DFT results

PBEsol predicts that the orthorhombic Pd5Fe (010) surface [Cmmm] (film thickness 22.9 Å) has a magnetic moment of 0.8 μ_B/atom.
PBEsol gives Ge2Si3 [C2/c] a formation energy per atom of 0.0 eV per atom.
SevenNet-0+D3(BJ) (machine-learned potential) predicts that the (100) surface of Al2BP3 [Imm2] (5.4 Å film) has a surface energy of 1.1 J m-2.
PBEsol gives monoclinic CdSiPAs [Cc] (remark: without LO-TO splitting) a highest phonon wavenumber at q = 0 (without LO–TO splitting) of 468 cm-1.
PBEsol gives the orthorhombic SnV5 (100) surface [Cmmm] (film thickness 6.5 Å) a work function of 4.9 eV.
MVS gives Cu2CdSiS2Se2 [Fmm2] a calculated largest eigenvalue gap in the neighborhood of the Fermi level of 1.597 eV and a calculated energy gap between occupied and unoccupied states of 1.597 eV.
LDA predicts that monoclinic MnSe2O5 [C2/c] has a maximum local spin moment of 4.773 Bohr magnetons.
PBEsol gives Ba3Ta2TiO9 [P-3m1] an atomic volume of 13 Å^3/atom.